crystal  case  method  remark  result
interstitial O near the a-ZrO2/a-Al2O3 interface  5.1 Å into the amorphous Al2O3 from interface 2, bonded to 2 O at charge +2, bonded to 3 Al at charge -2  TASK  one site in one model; a metastable level in HSE06; the glass itself may hold the carrier; its depth differs with its charge; the same calculation in HSE06 missed its lab check  transition level above valence band of amorphous ZrO2 (+2/+1) 0.66 eV
an O vacancy with added N near the interface of amorphous ZrO2 on amorphous SiO2  0.3 Å into the amorphous ZrO2 from interface 1  HSE06  one site in one model; the glass itself may hold the carrier; the passivant doesn't stay bonded at the defect; the defect moves or rebonds away from this site; includes a wider rearrangement of the stack; an unsure charge correction; this method missed its lab check  transition level above valence band of amorphous ZrO2 (+5/+3) 0.82 eV